LDA run on Cu2AgZn (space group P4/mmm, tetragonal) finished: lowest optical phonon at the zone centre (negative if imaginary) = 151.0 cm⁻¹
PBEsol run on Au9CdIn2 (space group P-3m1, trigonal) finished: lowest optical phonon at the zone centre (negative if imaginary) = 34.87 cm⁻¹